Simulation summary

orthorhombic Y$_2$Ir$_2$In in #71, +3% biaxial strain parallel to (100) by DFT-r2SCAN -> atomic volume 22.1 Å³ per atom